DFT results

1. Zr$_{8}$N$_{5}$(221) slab (C2/m): DFT (r2SCAN) surface formation energy 1.87 J/m^2
2. ordered Sb$_{2}$Te$_{1.5}$Se$_{1.5}$(10$\bar{1}$7) slab (R3m): r²SCAN+rVV10 surface formation energy 0.41 J/m^2